According to DFT-PBEsol, tetragonal MgIn2SiN4 in I-42m (remark: without LO-TO splitting) has a highest-frequency Γ mode without LO–TO splitting of 759 cm^-1.